Simulation summary

1. Ag$_2$CaGa$_2$ (P4/nmm), neutral interstitial N atom, 30-atom supercell, referenced to the pure elements: DFT-LDA (remark: doubtful: it includes the strain energy of another functional's geometry) E$_f$ -0.05 eV
2. O$_2$Ru (Pa$\bar{3}$), substitutional Lu on the Ru site, 1/8 substitution: r²SCAN density of states N(E) averaged over approximately E$_F$ ± 0.4 eV 0.565 states/eV per atom
3. SV (Pnma), (010) face, d$_{slab}$ = 7.9 Å: r²SCAN mean distance to the closest neighbouring atom 2.256 angstrom, geometric slab thickness excluding atomic radii 6.781 angstrom, shortest interatomic contact 2.188 angstrom
4. BiMnPd$_6$ (P4/mmm): r²SCAN lattice parameter a 4.016 angstrom, c-axis lattice parameter 7.985 angstrom, ρ$_{calc}$ 11.64 g/cm^3, mean distance to the closest neighbouring atom 2.781 angstrom, average distance d$_{avg}$ from Bi to the 12 nearest atoms 2.882 angstrom
5. S$_3$SeTaW (P1), substitutional Bi on the Se site (next to 2 Ta and 1 W), 1/4 substitution: PET-MAD-S 1.6 (machine-learned potential) (remark: doubtful: it includes the strain energy of another functional's geometry) substitution energy 2.12 eV
6. FeZr$_3$ (Cmcm), (100) face, d$_{slab}$ = 4.9 Å: PBEsol+DMFT maximum long-time d-shell magnetic moment in the paramagnetic phase 1.791 Bohr magnetons, largest unscreened (instantaneous) d-shell local moment 2.329 Bohr magnetons, effective mass enhancement 2.035
7. CdI2-type Br$_2$Co, 2D form, 4 monolayers: vdW-DF-cx+U+SOC E$_{vac}$ − E$_{VBM}$ 6.55 eV
8. NaO$_2$Tl (I4$_1$/amd), substitutional Zn on the Na site, 1/8 substitution: PET-MAD-S 1.6 (machine-learned potential) substitution energy 0.48 eV
9. BaPd$_2$Pt (C2/m), neutral missing Pd atom, 36-atom supercell, referenced to the pure elements: r2SCAN+rVV10 (remark: doubtful: it includes the strain energy of another functional's geometry) E$_f$ 1.59 eV
10. Al$_3$In$_5$P$_8$ (Cm), substitutional Ge on the P site (site 1 of 8), 1/16 substitution: r²SCAN lattice parameter a 27.77 angstrom, b lattice parameter 4.038 angstrom, c-axis lattice parameter 7.017 angstrom, mean dopant–neighbour distance over the 4 closest atoms 2.573 angstrom, change in average atomic volume 0.621 %
11. MoS$_8$Ta$_2$W (P$\bar{6}$m2), substitutional Sb on the S site (site 2 of 4), 3.12% Sb-doped: r2SCAN+D3(BJ) density of states N(E) averaged over approximately E$_F$ ± 0.4 eV 0.419 states/eV per atom
12. Co$_7$IrNi$_2$ (C2/m), (100) face, d$_{slab}$ = 6.2 Å: DFT-LDA total magnetic moment per atom 1.34 Bohr magnetons per atom